Computed values

Formula	Case	Functional	Remark	Absolute IR intensity A per cell (E-field perpendicular to the surface) [km/mol]
a-SiO₂ with 4.1 surface OH sites per nm²	band of the symmetric Si-Cl stretch of Cl bonded to Si (mixed with the skeletal bend at SiH bonded to two Cl and O; one mode per cell) at the reacting site before the step O-SiHCl2* + H2O → O-SiHCl(OH)* + HCl (earlier: SiHCl3 binds at O-H and loses Cl as HCl), 1.5 nm² supercell	DFT-PBEsol	not checked against measurements; one small patch, and a learned potential made the glass; less sure, as it couples to atoms that were held	0.2
H-passivated Si(100)-2×1 surface made up of H–Si–Si–H dimers	band of the antisymmetric C-H stretch of CH3 bonded to C (2 modes per cell) at the reacting site after the step Si-H* + Hf(NEtMe)4 → Si-NEtMe* + HfH(NEtMe)3, 1.2 nm² supercell	DFT-PBEsol	not checked against measurements; the product may have lower forms	7.4
(0001) surface of β-Si₃N₄ bearing 6.0 NH₂ and 6.0 NH per square nanometer	band of the rock of CH3 bonded to Si (the highest in wavenumber of 4 such; 2 modes per cell) at the reacting site after the step N-H* + SiMe3(NMe2) → N-SiMe2(NMe2)* + CH4, 1.5 nm² supercell	rev-vdW-DF2	not checked against measurements; the product may have lower forms	23
hydroxylated monoclinic HfO₂(-111) with terminal and bridging OH densities of 2.3 and 2.3 nm⁻² respectively	band of the Hf-O stretch of OH bonded to Hf (mixed with the torsion of OH bonded to Hf; one mode per cell) at the reacting site before the step OH* + aniline → NHPh* + H2O, 1.3 nm² supercell	DFT-PBEsol	not checked against measurements	29